{"formula": "MnFePt6", "sg": "#123", "xc": "r2SCAN", "mean Bader basin volume (Mn) [Å³]": 9.6, "mean Bader basin volume (Fe) [Å³]": 9.5, "mean Bader basin volume (Pt) [Å³]": 16.6}
{"formula": "K5OBrCl2", "sg": "Immm", "xc": "r²SCAN+rVV10", "mean Bader basin volume (K) [Å³]": 21.9, "mean Bader basin volume (O) [Å³]": 19.1, "mean Bader basin volume (Br) [Å³]": 51.4, "mean Bader basin volume (Cl) [Å³]": 39.5}
{"formula": "LaEuPt2", "sg": "#38", "xc": "r2SCAN", "mean Bader basin volume (La) [Å³]": 21.9, "mean Bader basin volume (Eu) [Å³]": 19.4, "mean Bader basin volume (Pt) [Å³]": 28.9}
{"formula": "Y4PdAl3", "sg": "P4/mmm", "xc": "r2SCAN", "mean Bader basin volume (Y) [Å³]": 17.1, "mean Bader basin volume (Pd) [Å³]": 28.4, "mean Bader basin volume (Al) [Å³]": 28.9}
{"formula": "TaRhGa", "sg": "#189", "xc": "r2SCAN", "mean Bader basin volume (Ta) [Å³]": 14.2, "mean Bader basin volume (Rh) [Å³]": 17.7, "mean Bader basin volume (Ga) [Å³]": 13.8}
{"formula": "Zr4NbGa3", "sg": "#140", "xc": "r2SCAN", "mean Bader basin volume (Zr) [Å³]": 16.9, "mean Bader basin volume (Nb) [Å³]": 18.8, "mean Bader basin volume (Ga) [Å³]": 22.6}
{"formula": "PdCu2Ag", "sg": "#123", "xc": "r2SCAN", "mean Bader basin volume (Pd) [Å³]": 16.3, "mean Bader basin volume (Cu) [Å³]": 11.7, "mean Bader basin volume (Ag) [Å³]": 15.4}
{"formula": "V4MnRu", "sg": "#65", "xc": "r2SCAN", "mean Bader basin volume (V) [Å³]": 11.3, "mean Bader basin volume (Mn) [Å³]": 13.8, "mean Bader basin volume (Ru) [Å³]": 19.0}
{"formula": "Fr2KScBr6", "sg": "#225", "xc": "r²SCAN+rVV10", "mean Bader basin volume (Fr) [Å³]": 46.4, "mean Bader basin volume (K) [Å³]": 19.3, "mean Bader basin volume (Sc) [Å³]": 10.2, "mean Bader basin volume (Br) [Å³]": 41.3}
{"formula": "C13H16N4PtS4", "sg": "#2", "xc": "r²SCAN+rVV10", "mean Bader basin volume (N) [Å³]": 15.7, "mean Bader basin volume (H) [Å³]": 6.4, "mean Bader basin volume (Pt) [Å³]": 21.4, "mean Bader basin volume (C) [Å³]": 8.8, "mean Bader basin volume (S) [Å³]": 26.3}
{"formula": "TiCu2Si2", "sg": "#139", "xc": "r2SCAN", "mean Bader basin volume (Ti) [Å³]": 11.0, "mean Bader basin volume (Cu) [Å³]": 12.3, "mean Bader basin volume (Si) [Å³]": 15.7}
{"formula": "C13H4O2S5", "sg": "#2", "xc": "r²SCAN+rVV10", "mean Bader basin volume (C) [Å³]": 9.7, "mean Bader basin volume (H) [Å³]": 6.3, "mean Bader basin volume (O) [Å³]": 17.1, "mean Bader basin volume (S) [Å³]": 24.9}
{"formula": "Y3NiIn5", "sg": "#189", "xc": "r2SCAN", "mean Bader basin volume (Y) [Å³]": 17.5, "mean Bader basin volume (Ni) [Å³]": 19.4, "mean Bader basin volume (In) [Å³]": 27.9}
{"formula": "Ag4OF2", "sg": "I4/mmm", "xc": "r2SCAN", "mean Bader basin volume (Ag) [Å³]": 19.5, "mean Bader basin volume (O) [Å³]": 9.6, "mean Bader basin volume (F) [Å³]": 12.8}
{"formula": "CaNbSbO6", "sg": "#163", "xc": "r2SCAN", "mean Bader basin volume (Ca) [Å³]": 12.6, "mean Bader basin volume (Nb) [Å³]": 9.0, "mean Bader basin volume (Sb) [Å³]": 8.9, "mean Bader basin volume (O) [Å³]": 15.0}
{"formula": "Tl2NpCl4F2", "sg": "C2/m", "xc": "r²SCAN+rVV10", "mean Bader basin volume (Tl) [Å³]": 29.8, "mean Bader basin volume (Np) [Å³]": 17.7, "mean Bader basin volume (Cl) [Å³]": 29.0, "mean Bader basin volume (F) [Å³]": 16.1}
{"formula": "ZrTi4S8", "sg": "#166", "xc": "r2SCAN", "mean Bader basin volume (Zr) [Å³]": 12.7, "mean Bader basin volume (Ti) [Å³]": 9.2, "mean Bader basin volume (S) [Å³]": 24.5}
{"formula": "La6Co3Ga", "sg": "#11", "xc": "r2SCAN", "mean Bader basin volume (La) [Å³]": 27.4, "mean Bader basin volume (Co) [Å³]": 25.4, "mean Bader basin volume (Ga) [Å³]": 35.2}
{"formula": "perovskite-type TbRh3B", "xc": "r2SCAN", "mean Bader basin volume (Tb) [Å³]": 14.7, "mean Bader basin volume (Rh) [Å³]": 17.2, "mean Bader basin volume (B) [Å³]": 6.5}
{"formula": "Sc3Zr2", "sg": "#12", "xc": "r2SCAN", "mean Bader basin volume (Sc) [Å³]": 20.4, "mean Bader basin volume (Zr) [Å³]": 29.9}
{"formula": "Ti4Al", "sg": "#74", "xc": "r2SCAN", "mean Bader basin volume (Ti) [Å³]": 15.4, "mean Bader basin volume (Al) [Å³]": 22.3}
{"formula": "NbPt9Ga2", "sg": "#123", "xc": "r2SCAN", "mean Bader basin volume (Nb) [Å³]": 11.2, "mean Bader basin volume (Pt) [Å³]": 16.7, "mean Bader basin volume (Ga) [Å³]": 10.6}
{"formula": "KAl(CO3)(OH)2", "sg": "#63", "xc": "r2SCAN", "mean Bader basin volume (K) [Å³]": 19.6, "mean Bader basin volume (Al) [Å³]": 3.2, "mean Bader basin volume (H) [Å³]": 1.8, "mean Bader basin volume (C) [Å³]": 3.2, "mean Bader basin volume (O) [Å³]": 15.2}
{"formula": "Sc8NSe4S3", "sg": "#166", "xc": "r2SCAN", "mean Bader basin volume (Sc) [Å³]": 10.9, "mean Bader basin volume (N) [Å³]": 17.1, "mean Bader basin volume (Se) [Å³]": 28.4, "mean Bader basin volume (S) [Å³]": 24.3}
{"formula": "CsIBr4", "sg": "#15", "xc": "r²SCAN+rVV10", "mean Bader basin volume (Cs) [Å³]": 38.4, "mean Bader basin volume (I) [Å³]": 31.4, "mean Bader basin volume (Br) [Å³]": 38.5}
{"formula": "CsBa(CO3)2", "sg": "#15", "xc": "r2SCAN", "mean Bader basin volume (Cs) [Å³]": 36.4, "mean Bader basin volume (Ba) [Å³]": 25.5, "mean Bader basin volume (C) [Å³]": 3.4, "mean Bader basin volume (O) [Å³]": 18.2}
{"formula": "LaPdAu", "sg": "#189", "xc": "r2SCAN", "mean Bader basin volume (La) [Å³]": 20.9, "mean Bader basin volume (Pd) [Å³]": 21.4, "mean Bader basin volume (Au) [Å³]": 25.2}
{"formula": "La5AgBi3", "sg": "#193", "xc": "r²SCAN+rVV10", "mean Bader basin volume (La) [Å³]": 26.3, "mean Bader basin volume (Ag) [Å³]": 27.9, "mean Bader basin volume (Bi) [Å³]": 41.5}
{"formula": "K8HI4Cl3", "sg": "R-3m", "xc": "r²SCAN+rVV10", "mean Bader basin volume (K) [Å³]": 22.8, "mean Bader basin volume (H) [Å³]": 29.2, "mean Bader basin volume (I) [Å³]": 58.4, "mean Bader basin volume (Cl) [Å³]": 40.9}
{"formula": "La3In4Ga2", "sg": "#12", "xc": "r2SCAN", "mean Bader basin volume (La) [Å³]": 25.7, "mean Bader basin volume (In) [Å³]": 30.5, "mean Bader basin volume (Ga) [Å³]": 25.9}
{"formula": "Y6Cu2Al", "sg": "#71", "xc": "r2SCAN", "mean Bader basin volume (Y) [Å³]": 22.4, "mean Bader basin volume (Cu) [Å³]": 28.9, "mean Bader basin volume (Al) [Å³]": 42.5}
{"formula": "Mg4RhCu", "sg": "#97", "xc": "r2SCAN", "mean Bader basin volume (Mg) [Å³]": 8.3, "mean Bader basin volume (Rh) [Å³]": 45.1, "mean Bader basin volume (Cu) [Å³]": 29.1}